HSE predicts that missing O atom near the interface of amorphous Al₂O₃ with amorphous InGaZnO₄ (0.2 Å into the amorphous InGaZnO4 from interface 1) (remark: one site in one model; one charge is only metastable; the glass itself may hold the carrier; a lower structure may be missing; this method missed its lab check) has a (+2/+1) charge transition level above the VBM of amorphous InGaZnO₄ of 3.30 eV and a (+2/0) charge transition level above the VBM of amorphous InGaZnO₄ of 2.71 eV.
TASK gives interstitial H near the a-SiO₂/a-InGaZnO₄ interface (1.0 Å into the amorphous InGaZnO4 from interface 1, bonded to 1 O at charge +1, bonded to 2 Ga at charge -1) (remark: one site in one model; a metastable level in HSE06; the glass itself may hold the carrier; the same calculation in HSE06 missed its lab check) a (0/-1) charge transition level above the VBM of amorphous InGaZnO₄ of 0.73 eV.
r²SCAN predicts that missing O atom near the interface of amorphous HfO₂ with amorphous InGaZnO₄ (5.2 Å into the amorphous InGaZnO4 from interface 2, at a site bonded to 1 Ga + 2 In) (remark: one site in one model; one charge is only metastable; the glass itself may hold the carrier; includes a wider rearrangement of the stack; not converged with the cell's size; a lower structure may be missing; the same calculation in HSE06 missed its lab check) has a (+2/0) charge transition level above the VBM of amorphous InGaZnO₄ of 1.79 eV.